First-principles data

r2SCAN run on BaAu2InSn (P4/nmm) finished: density of states N(E) averaged over approximately EF ± 0.2 eV = 0.498 states/eV per atom
r2SCAN run on (001)-oriented HfZr4C4 surface (I4/m), 9.3 Å film (remark: doubtful) finished: density of states N(E) averaged over approximately EF ± 0.2 eV = 0.327 states/eV per atom
PBEsol run on Ba2Pt6GeAs (R-3m) finished: density of states N(E) averaged over approximately EF ± 0.2 eV = 0.424 states/eV per atom
vdW-DF2 run on SrPd2InSn, (100)-oriented film, about 9 Å thick (on the ordered crystal's own axes), with Si for the outermost Sn finished: density of states N(E) averaged over approximately EF ± 0.2 eV = 0.610 states/eV per atom
PBEsol run on (311)-oriented L12 Pt3Sn surface, 3.6 Å film finished: density of states N(E) averaged over approximately EF ± 0.2 eV = 0.858 states/eV per atom
r2SCAN run on (10-10)-oriented Cu4Zn3Al2 surface (P-3m1), 3.6 Å film finished: density of states N(E) averaged over approximately EF ± 0.2 eV = 0.423 states/eV per atom
TM run on Hf2NbAl (Cmcm) finished: density of states N(E) averaged over approximately EF ± 0.2 eV = 0.814 states/eV per atom
PBEsol run on (100)-oriented La4RuIr surface (Cmmm), 4.7 Å film (remark: doubtful) finished: density of states N(E) averaged over approximately EF ± 0.2 eV = 1.140 states/eV per atom